First-principles data

formula  symmetry  system  theory  remark  result
NaSrVF6  P312  neutral F vacancy, 27-atom cell, from the pure elements  r2SCAN  -  formation enthalpy 5.83 eV
monoclinic LiBaPO4  -  -  HSE06  -  lattice constant a 5.134 angstrom; b-axis lattice constant 8.875 angstrom; unit-cell parameter c 8.681 angstrom
Cs2NaLi3As2  Pm  neutral Li vacancy (next to 3 As, 1 Li and 2 Na), 32-atom cell, from the pure elements  vdW-DF3-opt1  -  formation enthalpy 1.09 eV
YScCS (11-20)  P6_3mc  5.3 Å thick layer  r2SCAN  -  conduction band minimum below the vacuum level 3.04 eV
Ti2Co3Sn2  R3m  Pd_{Co} (site 3 of 3), on 1 of 12 sublattice sites  PBEsol  -  energy of substitution -0.03 eV
Ti2Nb2GaC3  P6_3/mmc  Mn_{Ti}, 25% Mn substitution  v2-sregTM  -  density of electronic states g(E) within roughly 0.4 eV on either side of the Fermi level 0.403 states/eV per atom; spin polarization near the Fermi level -10.08 %; total spin magnetic moment of the cell 1.527 Bohr magnetons; max. atomic spin moment ms 1.852 Bohr magnetons
Sc2As (101)  P4/nmm  13.9 Å thick layer  HSE06  -  WF 3.06 eV
WMo8  I4/mmm  v_{Mo}^{0} (next to 6 Mo and 2 W), 27-atom host supercell, W-rich regime  HSE06  doubtful: it includes the strain energy of another functional's geometry  formation enthalpy 3.93 eV